Calculated properties

the second intermediate in the aqueous cleavage of the In-Sb bond of InCl2(H2O)-SbH2 (a cluster model of InSb) by HBr, 3 further explicit waters, etchant at 1 mol/L, its parts already together, a path on which the metal first binds the new group; at this point: with the bond whole and a new group other than water on the metal / ωB97M-V/SMD//B3LYP-D4 / In–Sb(leaving group) Wiberg bond index 0.47 / IAO-derived charge of the indium center 1.02 e / leaving-antimony IAO charge 0.52 e / Wiberg bond index (WBI) for the new In-Br bond 0.67